Simulation summary

## Mg$_{5}$S$_{4}$Se in I4/mmm, (100) surface, 5.6 Å film
rSCAN results
remark: doubtful: it includes the strain energy of another functional's geometry
surface energy σ: 1.09 J/m²

## MgPd$_{2}$Sb in Fm-3m, (110) surface, 6.8 Å film
DFT (PBEsol) results
surface energy σ: 0.91 J/m²

## CoNi$_{2}$InSb in P-6m2, (11-20) surface, 8.2 Å film
r2SCAN+rVV10 results
surface energy σ: 1.34 J/m²

## SrNi$_{5}$P$_{2}$ in Immm, (010) surface, 12.9 Å film
DFT (PBEsol) results
surface energy σ: 1.64 J/m²

## Pb2Cd2S3Te in Cm, (010) surface, 4.1 Å film
HSEsol+SOC results
remark: doubtful: it includes the strain energy of another functional's geometry
surface energy σ: 0.17 J/m²

## diterbium trioxide in P-3m1, (0001) surface, 5.8 Å film
PBEsol+SOC results
surface energy σ: 0.86 J/m²

## Rb$_{3}$AuI$_{2}$ in I4/mmm, (100) surface, 7.6 Å film
WC results
remark: doubtful: it includes the strain energy of another functional's geometry
surface energy σ: 0.20 J/m²

## InGaN$_{2}$ in Pmc2$_{1}$, (100) surface, 8.3 Å film
r2SCAN+SOC results
remark: doubtful: it includes the strain energy of another functional's geometry
surface energy σ: 1.64 J/m²

## LiBiF4 in I41/a, (101) surface, 14.3 Å film
r2SCAN+D4 results
surface energy σ: 0.66 J/m²

## fluorite-type AuGa$_{2}$, (111) surface, 7.0 Å film
DFT (PBEsol) results
surface energy σ: 0.78 J/m²

## Co$_{2}$NiGa$_{3}$ in P4/mmm, (110) surface, 7.9 Å film
r2SCAN+rVV10 results
remark: doubtful: it includes the strain energy of another functional's geometry
surface energy σ: 1.73 J/m²

## TiCoAl in P-62m, (10-10) surface, 13.9 Å film
PET-OMat-S (machine-learned potential) results
surface energy σ: 1.91 J/m²

## Mg$_{2}$HfO$_{4}$ in C2/m, (100) surface, 10.6 Å film
rev-vdW-DF2 results
remark: doubtful: it includes the strain energy of another functional's geometry
surface energy σ: 0.85 J/m²

## MnFe$_{2}$Ni in P3m1, (11-20) surface, 7.3 Å film
MEAM (force field) results
surface energy σ: 2.03 J/m²

## MgZrCo in Cmcm, (001) surface, 11.9 Å film
DFT (r2SCAN) results
surface energy σ: 1.68 J/m²

## FeCo$_{4}$ in P-3m1, (0001) surface, 20.2 Å film
EAM (force field) results
surface energy σ: 1.97 J/m²

## CoAg in P-3m1, (10-10) surface, 9.3 Å film
DFT (r2SCAN) results
surface energy σ: 0.95 J/m²

## CsBC2F8 in P21/m, (010) surface, 3.8 Å film
N12 results
remark: doubtful: it includes the strain energy of another functional's geometry
surface energy σ: 0.05 J/m²

## CoPd$_{3}$Ni$_{3}$ in R3m, (11-20) surface, 3.9 Å film
DFT (r2SCAN) results
surface energy σ: 1.92 J/m²

## Co4CuGa5 in P4/mmm, (110) surface, 6.0 Å film
DFT (PBEsol) results
surface energy σ: 1.58 J/m²

## ZrV3C4 in R-3m, (11-20) surface, 6.0 Å film
DFT (LDA) results
remark: doubtful: it includes the strain energy of another functional's geometry
surface energy σ: 3.39 J/m²

## MnCu3Al6 in P3m1, (11-20) surface, 6.1 Å film
DFT (r2SCAN) results
surface energy σ: 1.30 J/m²

## Li$_{2}$NbO$_{3}$ in C2/m, (010) surface, 4.4 Å film
hybrid DFT (HSE06) results
surface energy σ: 1.81 J/m²

## RbNa$_{2}$Bi in Pmmn, (010) surface, 10.8 Å film
DFT (r2SCAN) results
surface energy σ: 0.28 J/m²

## Li$_{2}$BaMg$_{2}$Si$_{2}$ in R-3m, (10-10) surface, 6.5 Å film
hybrid DFT (HSE06) results
remark: doubtful: it includes the strain energy of another functional's geometry
surface energy σ: 1.01 J/m²

## TiW2NbO8 in Cmm2, (010) surface, 10.3 Å film
DFT (r2SCAN) results
surface energy σ: 1.37 J/m²

## V3Se4 in P63/m, (0001) surface, 6.6 Å film
vdW-DF3-opt1 results
remark: doubtful: it includes the strain energy of another functional's geometry
surface energy σ: 1.04 J/m²

## Al2Ge2O7 in P21/c, (010) surface, 14.4 Å film
DFT (PBEsol) results
surface energy σ: 1.09 J/m²

## CaPdPtGe$_{2}$ in I-4m2, (100) surface, 4.3 Å film
SevenNet-0 (machine-learned potential) results
surface energy σ: 0.66 J/m²

## full-Heusler Sr$_{2}$AuBi, (110) surface, 8.3 Å film
DFT (PBEsol) results
surface energy σ: 0.55 J/m²

## Cu3In in P63/mmc, (0001) surface, 6.4 Å film
MS-PBEl results
remark: doubtful: it includes the strain energy of another functional's geometry
surface energy σ: 1.07 J/m²

## RuCo$_{4}$Ni$_{3}$ in Pmm2, (110) surface, 6.1 Å film
hybrid DFT (HSE06) results
remark: doubtful: it includes the strain energy of another functional's geometry
surface energy σ: 1.70 J/m²